First-principles data

We ran DFT (r2SCAN) on SnBiO<sub>2</sub>F in P2<sub>1</sub>/m and found that its formation energy is -1.7 eV per atom.
When PaTl<sub>2</sub>LiTe<sub>4</sub> in P2/m is calculated with r2SCAN+rVV10, the formation energy is -0.8 eV per atom.
We ran DFT (r2SCAN) on Zn<sub>3</sub>Cu<sub>2</sub>Ba in P6/mmm and found that its formation energy is -0.1 eV per atom.
When BaAg2Se2 in P-3m1 is calculated with r2SCAN+rVV10, the formation energy is -1.0 eV per atom.
We ran r2SCAN+U on Bi2CuRuO6 in P21/c and found that its formation energy is -1.2 eV per atom.
When La2ScPt3Al4 in P-4m2 is calculated with DFT (r2SCAN), the formation energy is -1.0 eV per atom.
We ran DFT (r2SCAN) on Cu<sub>4</sub>PtLa in P-6m2 and found that its formation energy is -0.4 eV per atom.
We ran r2SCAN+rVV10 on TlCs<sub>2</sub>Sb in Imm2 and found that its formation energy is -0.5 eV per atom.